{"formula": "MgGeTeO6", "sg": "P-31c", "case": "(0001) surface", "xc": "r2SCAN+rVV10", "ionization potential (IP) [eV]": 6.98}
{"formula": "TaLa6O12", "sg": "R-3", "xc": "r2SCAN", "maximum atomic magnetic moment μ_max [μ_B]": 0.15, "magnetization [T]": 0.04, "magnitude of the spin polarization at the Fermi level [%]": 99, "energy gain of the FM state over the most stable alternative spin configuration [meV per magnetic atom]": 11}